Simulation summary

ordered Ta0.5Nb0.5 [Cmmm, #65], under +0.75% shear between [010] and [001] | DFT-r2SCAN | N(E) within ~0.2 eV of E_F 1.343 states/eV per atom | Fermi velocity averaged over the Fermi surface 5.541 10⁵ m/s | strain energy per atom 0.181 meV per atom | shear stress σ_s 0.450 GPa